Calculated properties

Within SevenNet-l3i5 (machine-learned potential), YIn3AlN5 [Imm2] is found to have a ΔE_f of -0.46 eV atom⁻¹.
GaAuSc [No. 187] was studied in DFT-r2SCAN, where its ΔE_f equals -0.82 eV atom⁻¹.
Al5PdLa [No. 123] was studied in vdW-DF3-opt1, where its ΔE_f equals -0.49 eV atom⁻¹.
ZnBe2S2Se [No. 36] was studied in MS0 (remark: doubtful: it includes the strain energy of another functional's geometry), where its ΔE_f equals -1.01 eV atom⁻¹.